At the HSE06 on r2SCAN geometries level, β-Ga2O3 (C2/m) with I on 5.56% of the O sites (3.2×10²¹ cm⁻³) (periodic array of neutral dopants, site beside 3 Ga (1 of them tetrahedral), at the undoped r2SCAN lattice, no spin-orbit coupling) (remark: not checked against measurements) shows a CBM energy of the doped crystal relative to the pristine CBM, after alignment at the host cores of -0.242 eV, a conduction-band-edge spectral weight after doping of 84 % and a projection of the CBM state onto I of 2.5 %.

At the PBEsol level, the band of the Si-O stretch of OH bonded to Hf and Si (mixed with the motion of the slab's own bonds; bend of OH bonded to Si; 2 modes per cell) at the reacting site after the step O-HfCl3* + N2H4 → O-HfCl2(NHNH2)* + HCl (earlier: HfCl4 binds at O-H and loses Cl as HCl) on (101) surface of α-cristobalite SiO2 with 4.9 Q³ silanols/nm² (in-plane cell area of 1.6 nm²) (remark: another conformer than in r2SCAN+rVV10; the product may have lower forms) shows a d_avg of the bonds involved in the stretching mode of 1.679 angstrom.

At the r2SCAN+rVV10//rev-vdW-DF2 level, NH3 adsorbed on the Rh(211) surface with 1.7 preadsorbed acetylacetonate ligands per nm² (1.78 nm² cell, acac: acetylacetonate) (remark: the same calculation in rev-vdW-DF2 missed its lab check on clean surfaces; the slab's lower magnetic state isn't used; the clean surface's cell may differ in width) shows a weakening of adsorption relative to the clean surface (positive if weaker) of -0.17 eV.

At the r2SCAN with HSE06 band edges level, Bi on P's site in Ga3AlP4 (P-43m) (an ordered alloy, in the growth that favours it most, with chemical potentials relative to the elements of -0.05 eV for Bi and -1.05 eV for P) (remark: not checked against measurements) shows a formation energy E_f of the defect with charge 0 for a Fermi level at the top of the valence band of 0.99 eV and a formation energy with the Fermi level at midgap of 0.99 eV.

At the HSE06 level, free-standing 1T-PtSe2 monolayer with Ni replacing Pt beside a V_Se (remark: such values missed their lab check) shows a charge-state transition level (1−/2−) referenced to the VBM of 2.22 eV, a charge-state transition level (1−/2−) under the CBM of -0.24 eV and an ε(-1/-2) vs. vacuum of -3.91 eV.

At the r2SCAN+rVV10 level, the reaction Si-CH3 + CH3OH → Si-OCH3 + CH4 of one molecule with one Si-CH3 bond in p-OSG (SiCOH) with 2 CH3 per 3 Si (cell composition Si27C18O45H54) (unreacted molecule beside one 1.84 Å bond chosen for a low-energy saddle point, where the attacked Si has 3 O and 1 C neighbours and the leaving C has 3 H and 1 Si, its other bonds lying at 111°, 111° and 112° to this one) (remark: the glass is a bond-switching model) shows an interatomic distance from the attacked Si center to the leaving-group C of 1.84 angstrom, a distance between the attacked Si and the O of the molecule of 3.91 angstrom, an interatomic distance between the reacting molecule's O and the migrating H of 0.97 angstrom and a r(leaving C···transferred H) of 3.57 angstrom.

According to r2SCAN, interstitial B at the MoSi2(110)/TaN(0001) coincidence interface (tetragonal MoSi2, N-terminated WC-type TaN) (interfacial solute density of one atom per 0.71 nm², 4:9 surface cells in coincidence at 0.1°, TaN side strained by 2.8% and 2.5%) (remark: this method missed its lab check; an idealized interface, with no sites tried inside the TaN; the host has moments that may be an artifact; the fracture surfaces are metastable) has a free-surface minus interface segregation energy per solute atom (Rice-Wang, negative = embrittling), with the solute on the MoSi2 fracture surface of 0.45 eV and a change in work of separation per unit area, solute on the MoSi2 fracture surface of 0.10 J/m^2.

At the r2SCAN+rVV10 level, hexafluoroacetylacetone (enol) adsorbed on hydroxylated β-Ga2O3(010), with 5.8 terminal OH and 5.8 bridging OH per nm² (0.73 intact molecules per nm²) shows a shortest interfacial O-Ga bond, adsorbate O to substrate Ga of 1.94 angstrom, a shortest interfacial C-O bond, adsorbate C to substrate O of 1.42 angstrom, a shortest O-H···O hydrogen bond length, from surface H to acceptor O of 2.21 angstrom, a largest adsorption-induced change in C-C bond length of 0.121 angstrom, a largest C-O bond length change upon adsorption of 0.099 angstrom and a largest O-H bond length change upon adsorption of -0.046 angstrom.

At the r2SCAN on HSE06 geometries level, the Nb_{Zr}-H_{i} complex in baddeleyite (ZrO2) (charge -1, spin 1/2, about C1 symmetry, nucleus: Zr with 7 O at 2.07 to 2.27 Å, 3.53 Å from the atom with the most spin) (remark: hardly checked against measurements for such a metal; the isotropic part lacks core polarization; in a test radical the isotropic part was over 25% off the all-electron value) shows an anisotropic component (A∥ − A_iso)/2 of the ⁹¹Zr hyperfine tensor of 0.24 MHz.

According to r2SCAN, the Y_{C} defect in cubic diamond (C) (total magnetic moment 0 μB for q = +1 and 1 μB for q = 0) (remark: the spin is unsure; may be a broken-symmetry spin state; such barriers missed their lab check, and real ones can be far lower) has an Eb (Marcus), hole capture, q = 0 of 1.28 eV.

According to LAK on r2SCAN geometries, an O atom (neighbours Zn at 1.91 Å (which has 4 O), Zn at 1.97 Å (4 O), In at 2.15 Å (5 O), In at 2.36 Å (6 O); 2.5 Å from the defect) at an O vacancy with one H 3.5 Å away (charge 0; as H on metal; the missing O was bonded to 1 In, 1 Ga and 2 Zn; the metals nearest to the vacant site are In at 1.7 Å, In at 2.2 Å, In at 2.3 Å, Zn at 2.9 Å and Ga at 3.4 Å) in amorphous In-Ga-Zn-O (In:Ga:Zn = 4:2:3) (remark: not checked against measurements; a learned potential made the glass; this form is never the stable one in HSE06) has a ¹⁷O isotropic hyperfine coupling constant of -25.0 MHz, a principal ¹⁷O hyperfine coupling constant of smallest magnitude of -17.2 MHz, an oxygen-17 principal hyperfine parameter A of intermediate magnitude of -17.3 MHz and a largest-magnitude ¹⁷O A-tensor principal component of -40.7 MHz.

At the HSE06 on r2SCAN geometries level, an O atom (bonded to 2 In and 1 Ga; 2.97 Å from the defect) at interstitial H (charge +1; as a hydroxyl; nearest metals Ga at 2.5 Å, In at 2.7 Å, In at 2.7 Å, Ga at 2.8 Å and In at 3.1 Å) in indium gallium oxide (amorphous, 1 In per 1 Ga) (remark: such values missed their lab check; a learned potential made the glass) shows a ¹⁷O C_Q of 4.74 MHz.

According to PBEsol at r2SCAN's lattice, the B_{Ge}-P_{Si} complex in zinc blende Si0.5Ge0.5 (an ordered alloy, charge 0, C3v symmetry, local vibrational mode: the 2nd highest of 5) has a harmonic frequency calculated in the 64-atom host supercell with one k-point of 546 1/cm.

At the r2SCAN ΔSCF on r2SCAN+rVV10 geometries level, a surface Co atom (bonded to 9 Co, and to O of the adsorbate; 0.1 Å above the adsorbate-free surface's top heavy atom; one of 2 alike) beside intact adsorbed acetone on pristine cobalt (0001) substrate (adsorption density 1.19 nm⁻²) (remark: about the mean of a spin-split line) shows a Co 2p3/2 binding energy shift relative to the substrate peak of -0.06 eV, a Co 2p3/2 initial-state shift vs. the substrate line of -0.11 eV and a Co 2p3/2 XPS shift due to final-state effects, measured from the substrate's own peak of 0.05 eV.

According to r2SCAN+rVV10, a surface Si atom (bonded to 3 N, and to C of the adsorbate; 0.4 Å above the adsorbate-free surface's top heavy atom) beside intact adsorbed GaMe3 on beta-Si3N4 (10-10) (clean surface) (adsorption density 0.76 nm⁻²) (remark: partly dissociated, with a bond stretched by over 18%; at best metastable, as a reacted form is lower) has a length of the shortest silicon–nitrogen bond of 1.69 angstrom, a d_max(Si–N) of 1.71 angstrom and a r(Si_surf–C_ads) of 1.91 angstrom.

At the binary-encounter-Bethe (BEB) theory on G0W0 levels//ωB97X-D3(BJ) level, gaseous GaMe(NHMe) (name: methyl(methylamido)gallium) (remark: not checked against measurements) shows an electron energy at which the ionization cross section peaks of 72 eV.